Simulation summary

GGA-PBEsol gives a (100) film of Pd5Au7 (about 13 Å thick ({10-12} on the underlying hexagonal axes)) a lattice constant a of 2.829 Å, a lattice constant b of 10.51 Å, a mean distance to the nearest neighbour of 2.779 Å and a height between the outermost atoms of 11.23 Å.